| Compound | Case | Method | Remark | NQCC C_Q for ¹⁷O [MHz] |
|---|---|---|---|---|
| amorphous InGaZnO4 of low density (5.24 g/cm³) | O atom (bonded to 1 In and 2 Zn; 3.07 Å from the defect) at an O vacancy holding one H (charge +1; as H on metal; the missing O was bonded to 2 Ga and 1 Zn; nearest metals Ga at 1.8 Å, Zn at 2.0 Å, Ga at 2.7 Å, Zn at 3.1 Å and Zn at 3.6 Å) | LAK on r2SCAN geometries | such values missed their lab check; a learned potential made the glass | 3.44 |